First-principles data

* amorphous Al<sub>2</sub>O<sub>3</sub>/amorphous InGaZnO<sub>4</sub> heterostructure, In atom (bonded to 5 O at 2.15 to 2.32 Å and 1 N at 2.27 Å; bonded to the added N; 1.1 Å into the amorphous InGaZnO4 from the interface) at an O vacancy with added N (charge +1; 0.1 Å into the amorphous InGaZnO4 from the interface) in a stack: HSE06 (remark: one small model of the interface; includes a wider rearrangement of the stack) IAO partial charge on In in the ground state 1.20 e
* amorphous HfO<sub>2</sub>/amorphous In<sub>3</sub>GaZn<sub>2</sub>O<sub>8</sub> heterostructure, In atom (bonded to 5 O at 2.11 to 2.28 Å and 1 N at 2.36 Å; bonded to the added N; 2.7 Å into the amorphous In3GaZn2O8 from the interface) at N on O's site with added H (charge 0; 2.4 Å into the amorphous In3GaZn2O8 from the interface) in a stack: HSE06 (remark: one small model of the interface) IAO partial charge on In in the ground state 1.12 e